Simulation summary

| Compound | Symmetry | System | Method | Remark | Result |
|---|---|---|---|---|---|
| periodic (110) heterostructure of rutile-structured TiO2 and SiO2 | - | 3 and 1 cation planes in turn, stress-free, space group Pmma, the ideal rutile cell's axes a ≤ b | DFT-PBEsol | the same calculation in PBEsol on the r2SCAN+rVV10 structure missed its lab check; functionals give different space groups | electronic contribution to the permittivity along a 6.29; ε^∞_bb 6.29; cc component of the high-frequency dielectric tensor ε∞ 7.72 |
| the reaction H2O* + O* → 2 OH* on Ru(10-11) | - | - | harmonic transition-state theory on RPBE//rev-vdW-DF2 | - | log10 k_fwd (s⁻¹ per site, unit coverages) at 200 °C 6.4; log10 k_fwd (s⁻¹ per site, unit coverages) at 300 °C 7.3; log10 k_fwd (s⁻¹ per site, unit coverages) at 400 °C 7.9; log10 of the reverse rate coefficient in s⁻¹ per surface site at 300 °C, for unit coverages of the reacting species 8.8 |
| free-standing (001) slab of polar orthorhombic (Pca21) HfO2 with 6 cation layers | - | polar axis along c, 3 H2O adsorbed on each surface and 1 H⁺ transferred from the positive to the negative surface per 26 Å² cell | r²SCAN+rVV10 | not checked against measurements | cation layer 1–2 spacing (numbering from the +P face) 2.514 Å; cation layer 2–3 spacing (numbering from the +P face) 2.506 Å; cation layer 3–4 spacing (numbering from the +P face) 2.514 Å; cation layer 4–5 spacing (numbering from the +P face) 2.520 Å; cation layer 5–6 spacing (numbering from the +P face) 2.500 Å |
| the gas-phase ion-pair formation e⁻ + IrF3 → IrF2⁺ + F⁻ + e⁻ | - | - | PBE0-D3(BJ)//ωB97X-D3(BJ) | not checked against measurements | 0 K thermochemical threshold energy 10.31 eV |
| V_O near the a-SiO2/a-InGaZnO4 interface | - | layer: amorphous InGaZnO4, distance from interface 1: 5.4 Å, bonded atoms: 2 Ga + 1 In + 1 Zn | hybrid DFT (HSE06) | one site in one model; one charge is only metastable; the glass itself may hold the carrier; not converged with the cell's size; a lower structure may be missing; this method missed its lab check | thermodynamic charge-state transition energy (+2/0) measured from the valence band top of amorphous InGaZnO4 3.17 eV; trap level (+2/0) below EC of a-InGaZnO4 -0.54 eV; thermodynamic charge-state transition energy (+2/0) measured from the valence band top of amorphous SiO2 3.53 eV; trap level (+2/0) below EC of a-SiO2 3.94 eV |
| an adlayer of (CH3)3CN on W(110) | - | 1.78 nm² cell | optB88-vdW//rev-vdW-DF2 | not checked against measurements | integral formation energy per adsorbate at 3.9 nm⁻² coverage, vs. CH4(g), NH3(g) and H2(g) 1.07 eV |
| β-silicon nitride | - | P-H pair (P_Si–H_i), charge-state-specific ground-state geometry | DD-r²SCAN | not checked against measurements | (0/2-) level relative to the valence band maximum 4.93 eV; ∂(ε(0/-2) − E_VBM)/∂P 14 meV/GPa; d(EC − ET)/dp, 0/-2 level 1 meV/GPa |
| gaseous Y(NH2)2 | - | name: diamidoyttrium | CCSD(T)//ωB97X-D3(BJ) | not checked against measurements | vertical IE 5.61 eV; IP_ad 5.56 eV; vertical EA 0.86 eV; electron affinity (adiabatic) 0.93 eV; anion vertical detachment energy 0.92 eV |
| C_Al defect 2.2 Å beneath the Al/Rh-terminated (110) surface of RhAl | - | optimized geometry has C off its nominal site | r²SCAN+rVV10 on rescaled rev-vdW-DF2 geometries | the same calculation in rev-vdW-DF2 missed its lab check on pure metals; run without spin, though it may be magnetic | ΔE for host + CH4(g) → host with C in place of one Al + 2 H2(g) + Al(s) 5.84 eV; impurity segregation energy, E(this site) − E(same site type 4.3 Å deep) -1.03 eV |
| a-Al2O3 with a surface OH coverage of 7.2 per nm² | - | MoCl5 adsorbed on a full inhibitor layer of hexafluoroacetylacetone (enol) (bound by Hhfac + OH* → C5HO2F6* + H2O; 2.7 per nm²), supercell area 1.11 nm², p_gas = 10 Pa | transition-state theory on rev-vdW-DF2//r²SCAN+rVV10 | not checked against measurements; one patch of a glass that a learned potential made; the slab has a lower form; with estimated vibrations | log10 of the equilibrium site occupancy (fraction of sites) by the intact molecule at 400 °C, neglecting reactions -10.5 |
| O-site vacancy defect within a 180° ferroelectric domain wall lying in the (100) plane of tetragonal PbTiO3 | - | SrTiO3-clamped a and b axes, net charge +2 on the defect, crystal coordinates (0.5, 0.5, 0) in the non-polar parent cell, defect density on the wall 1 per 145 Å², wall moving as a whole flat front | HSE06 on r²SCAN+rVV10 geometries | not checked against measurements; may not be converged with the cell's length | activation energy for motion of an equal area of pristine domain wall 0.934 eV |
| low-density amorphous structure of InGaZnO4 at 4.75 grams per cubic centimetre | - | Ga atom (bonded to 4 O; 3.81 Å from the defect) at an O vacancy (charge 0; the missing O was bonded to 1 In and 1 Ga; nearest metals In at 1.6 Å, Ga at 1.6 Å, In at 3.2 Å, Zn at 3.6 Å and Ga at 3.8 Å) | DFT (r2SCAN) | not checked against measurements; a learned potential made the glass; with the core hole its sign may differ | initial-state contribution to the Ga 1s binding energy shift from the average over Ga atoms in the defect-free film 0.70 eV; initial-state Ga 1s core-level binding energy shift relative to the same atom in the defect-free structure 0.04 eV |
| amorphous SiO2 surface with 1.4 free OH/nm² | - | etch step (*O)2SiF2 + HF(g) + HF(g) → (*O)SiF3 + *OH + HF(g) (HF breaking the Si-O back bond, with a second HF as the proton's relay; once the site has reacted with 1 HF), at the Si atom initially bonded to two F (1.58, 1.58 Å) and two O (1.59, 1.60 Å), 1.60 Å bond cleaved, 1.45 nm² surface cell | transition-state theory on r²SCAN+rVV10 | this method missed its lab check on barriers; a lower adsorbed state, with the proton already passed, may exist; one patch of a glass that a learned potential made; one site of one small amorphous model; the surface is metastable, as it has a lower form | log₁₀ of the surface reaction rate constant k (s⁻¹) from the adsorbed state at 25 °C 3.4; log₁₀ of the surface reaction rate constant k (s⁻¹) from the adsorbed state at 250 °C 6.9; log₁₀ of the surface reaction rate constant k (s⁻¹) from the adsorbed state at 600 °C 8.7 |
| V_O near the a-Al2O3/a-InGa3Zn2O8 interface | - | site with 2 Ga and 2 Zn neighbors in amorphous InGa3Zn2O8, 2.4 Å away from interface 1 | DFT (r2SCAN) | one site in one model; includes a wider rearrangement of the stack; not converged with the cell's size; a lower structure may be missing; the same calculation in HSE06 missed its lab check | disproportionation energy U_eff for 2 D^q → D^(q+1) + D^(q−1), q = +1 -0.52 eV |
| MgO | Fm-3m | interstitial H next to interstitial H, charge 0, C3v symmetry, local vibrational mode: the highest of 4, mainly a stretch of H-H | DFT (r2SCAN) | the structure may be metastable in r2SCAN; the structure changed as it relaxed; rough, as the stretch pulls hard on its neighbours | Δω_harm (H → D at both defect H atoms) -1013.8 cm-1; H/D wavenumber ratio in the harmonic approximation on deuteration of both of the defect's hydrogen atoms 1.412 |
| zinc-blende Ge0.5Si0.5 | #216 | Ge-site O (O_Ge), ordered structure, neutral defect, O relaxed off-site, resembling an interstitial–vacancy pair | PBEsol (partly with r²SCAN force constants) + T-matrix and Boltzmann transport | the same calculation in r2SCAN missed its lab check; from a small supercell, whose images affect the defect strongly; the real, disordered material conducts heat much less well; sensitive to a small gap between the defect's levels | defect density threshold for 10% suppression of κph at T = 300 K 1.6e+18 cm^-3; defect density threshold for 50% suppression of κph at T = 300 K 2.6e+19 cm^-3 |